Simulation summary

Crystal, Symmetry, System, Functional, Result
tetragonal SrAg2GeSi, "I4mm, no. 107", -, HSE03, density of states N(E) averaged over approximately EF ± 0.4 eV 0.281 states/eV per atom
tetragonal V3B2, "P4/mbm, no. 127", "Ge on the vanadium site (12-fold site), 1 in every 18 substituted", DFT (PBEsol), substitution energy 1.05 eV
rhombohedral Pd2NiGe4, "R-3m, no. 166", "(10-11) face, film thickness 9.9 Å", HISS, calculated band gap 0.00 eV
GeRhTe3, R-3, "sheet, 1 layer", rVV10, ionisation energy 5.02 eV